crystal & symmetry & system & method & remark & result \\
\hline
PdCuAl$_{2}$ & P4/mmm, No. 123 & V$_{\mathrm{Pd}}^{×}$ center, 32-atom cell & r2SCAN+SOC & - & DOS near E$_{F}$ (about ±0.4 eV) 0.209 states/eV per atom \\
La$_{3}$MnGaS$_{7}$ & P6$_{3}$, No. 173 & - & r2SCAN+rVV10 & not the ground state & largest single-site spin moment (m$_{max}$) 4.398 μB \\
MgSc$_{6}$Cu$_{5}$ & Cmmm, No. 65 & (0 1 0) slab, 20.8 Å film & DFT-PBEsol & - & electron work function 3.5 eV \\
Fe$_{2}$Sn$_{13}$ & P$\bar{1}$, No. 2 & (1 0 0) slab, 13.6 Å film & DFT-PBEsol & - & nearest-neighbor distance averaged over all atoms 2.603 Å; height difference between the highest and lowest nuclei in the film 12.20 Å; shortest nearest-neighbor distance 2.426 Å \\
KBaSb & P31m & neutral Ba interstitial, 27-atom cell & DFT (r2SCAN) & doubtful: the moment doesn't fit the electron count, so bands are partly filled on this k-mesh & computed largest gap near E$_{F}$ 0.601 eV; computed highest occupied to lowest unoccupied eigenvalue gap 0.000 eV \\
2H-NbS$_{2}$ & - & - & r2SCAN+rVV10 & - & DOS near E$_{F}$ (about ±0.4 eV) 0.689 states/eV per atom \\
CaGe$_{2}$As$_{2}$ & R$\bar{3}$m, No. 166 & - & DFT (LDA) & doubtful: it includes the strain energy of another functional's geometry & ΔE$_{f}$ -0.5 eV atom⁻¹ \\
ordered AlP$_{0.5}$As$_{0.25}$Sb$_{0.25}$ & P3m1, No. 156 & (11$\bar{2}$0) slab, 6.0 Å film & r2SCAN+rVV10 & - & computed minimum direct energy gap 1.023 eV \\